First-principles data

Task: estimate the optB86b-vdW result for an atomically thin sheet of HfTaSe4 (P2/m) (1 layer).
Answer: workfunction 4.96 eV

Q: What does PBE give for niobium replacing titanium (Nb_Ti) in Hf2ZrTi2N5 (C2/m) (1 in 6) (remark: doubtful: it includes the strain energy of another functional's geometry)?
A: The energy of substitution is 1.28 eV.